DFT results

r2SCAN+rVV10 predicts that NbCoP2 [P-3m1] has a D_calc of 6.48 g/cm3, a cohesive energy E_c of 5.51 eV/atom and a density of states at the Fermi level of 0.555 per eV per atom. r2SCAN meta-GGA gives Ni5B3 [No. 38] a D_calc of 7.92 g/cm3, an energy above the lowest-energy combination of other phases of 46 meV atom⁻¹, a cohesive energy E_c of 5.47 eV/atom and a density of states at the Fermi level of 0.47 per eV per atom. r2SCAN+rVV10 predicts that HfAu2S3 [No. 11] has a D_calc of 8.59 g/cm3, an energy above the lowest-energy combination of other phases of 41 meV atom⁻¹, a cohesive energy E_c of 4.81 eV/atom and a density of states at the Fermi level of 0.07 per eV per atom. r2SCAN+rVV10 predicts that β-germanium diselenide (NSP calculation) has a D_calc of 4.34 g/cm3 and a cohesive energy E_c of 3.45 eV/atom. Experiment gives GeSe2 (layered, α-GeS2 type, P21/c) a density of 4.39 g/cm³. Experiment gives GeSe2 (phase not stated) a cohesive energy of 3.14 eV per atom (heats of formation). r2SCAN meta-GGA gives Ti4C [No. 65] a D_calc of 4.49 g/cm3, an energy above the lowest-energy combination of other phases of 113 meV atom⁻¹, a cohesive energy E_c of 5.61 eV/atom and a density of states at the Fermi level of 0.85 per eV per atom. r2SCAN+rVV10 predicts that Be4SnS4 [P3m1] has a D_calc of 3.30 g/cm3, an energy above the lowest-energy combination of other phases of 34 meV atom⁻¹, a cohesive energy E_c of 4.55 eV/atom and a density of states at the Fermi level of 0.05 per eV per atom. r2SCAN+rVV10 predicts that NaZnSb [P4/nmm] has a D_calc of 4.88 g/cm3, an energy above the lowest-energy combination of other phases of 11 meV atom⁻¹, a cohesive energy E_c of 2.26 eV/atom and a density of states at the Fermi level of 0.08 per eV per atom. r2SCAN+rVV10 gives MoSe [No. 25] a D_calc of 7.39 g/cm3, an energy above the lowest-energy combination of other phases of 66 meV atom⁻¹, a cohesive energy E_c of 4.85 eV/atom and a density of states at the Fermi level of 0.16 per eV per atom. r2SCAN meta-GGA gives Ti3Mn2Si3 [P63/mcm] a D_calc of 5.14 g/cm3, an energy above the lowest-energy combination of other phases of 44 meV atom⁻¹, a cohesive energy E_c of 4.97 eV/atom and a density of states at the Fermi level of 0.58 per eV per atom. r2SCAN meta-GGA gives InScBa3N4 [No. 25] a D_calc of 4.94 g/cm3, an energy above the lowest-energy combination of other phases of 178 meV atom⁻¹, a cohesive energy E_c of 4.34 eV/atom and a density of states at the Fermi level of 0.30 per eV per atom. r2SCAN meta-GGA gives In3Ti2N5 [P3] a D_calc of 6.26 g/cm3, an energy above the lowest-energy combination of other phases of 90 meV atom⁻¹, a cohesive energy E_c of 4.81 eV/atom and a density of states at the Fermi level of 0.19 per eV per atom. r2SCAN+rVV10 gives GeTeSe4 [No. 166] a D_calc of 5.22 g/cm3, an energy above the lowest-energy combination of other phases of 137 meV atom⁻¹, a cohesive energy E_c of 2.92 eV/atom and a density of states at the Fermi level of 0.23 per eV per atom.